First-principles data

* SrHf2O2N2 [R-3m]: rev-vdW-DF2 formation energy from the elements -2.5 eV atom⁻¹
* (PH4)Br·3HF [R3]: r²SCAN+rVV10 formation energy from the elements -0.9 eV atom⁻¹